Computed values

alpha-aluminum arsenate by G₀W₀@r2SCAN (with r2SCAN's spin-orbit coupling added) => smallest direct bandgap in single-shot GW (G₀W₀) with spin–orbit effects 8.08 eV, calculated G0W0+SOC direct–fundamental gap difference 0.08 eV